Computed values

Crystal & System & Method & Remark & Energy change per molecule on reaction of the gas with the uncoated surface (negative if energy is released) [eV] & Area-normalised energy of reaction between the uncoated substrate and the vapour (negative when exothermic) [eV/nm²] \\
\hline
bare tetragonal SrTiO3(001), SrO-ended & ordered monolayer of the phosphonic acid C4H11O3P (R-PO(OH)2 → RPO3H* + H*, R = butyl, H* on a surface anion), 1-molecule cell, 3.3 molecules/nm² & rev-vdW-DF2 & not checked against measurements; protons moved, so the layer isn't quite the equation's product & -3.15 & -10.4 \\